DFT results

When an In atom (bonded to 5 O at 2.09 to 2.24 Å) in a-InGaZnO4 at a low density of 5.53 g/cm³ (melt-quench model no. 2, without defects) is calculated with r2SCAN with semicore states (remark: such values missed their lab check, which had only other elements; a learned potential made the glass), the ¹¹⁵In NQCC (C_Q) is -236 MHz.